When the 121Sb Mössbauer effect in Sr3Sb2O (Cmcm) is calculated with r²SCAN+rVV10, the mean IS (vs. InSb) is -0.21 mm/s.

When the 121Sb Mössbauer effect in CaMgAu2Sb2 (Pm) is calculated with r²SCAN, the mean IS (vs. InSb) is 0.42 mm/s.

When the 121Sb Mössbauer spectrum of Ge13Sb13Te32 (P1) is calculated with r²SCAN+rVV10, the mean IS (vs. InSb) is -5.10 mm/s.

We ran r²SCAN+rVV10 on the 121Sb Mössbauer effect in SnSb2Te3 (P-3m1) and found that its mean IS (vs. InSb) is -4.41 mm/s.

When the 121Sb Mössbauer effect in Fe3CuSb12 (R-3) is calculated with r²SCAN, the mean IS (vs. InSb) is -0.88 mm/s.

When the 121Sb Mössbauer effect in BaNi2Sb2 (P2_1/m) is calculated with r²SCAN, the mean IS (vs. InSb) is 0.71 mm/s.

When the 121Sb Mössbauer effect in Ba2Au4GeSb3 (P-4m2) is calculated with r²SCAN+rVV10, the mean IS (vs. InSb) is -0.01 mm/s.

When the 121Sb Mössbauer effect in KNa3Au2Sb2 (Pm) is calculated with r²SCAN+rVV10, the mean IS (vs. InSb) is 0.87 mm/s.

When the 121Sb Mössbauer effect in SrAu3Sb2 (P-1) is calculated with r²SCAN+rVV10, the mean IS (vs. InSb) is 0.07 mm/s.

We ran r²SCAN+rVV10 on the 121Sb Mössbauer effect in La8Sb5Se (I-4) and found that its mean IS (vs. InSb) is 1.31 mm/s.

We ran r²SCAN+rVV10 on the 121Sb Mössbauer effect in Sr2LaIn2Sb4 (C2/m) and found that its mean IS (vs. InSb) is 0.11 mm/s.

When the 121Sb Mössbauer effect in MgSnSb (Cm) is calculated with r²SCAN+rVV10, the mean IS (vs. InSb) is 0.79 mm/s.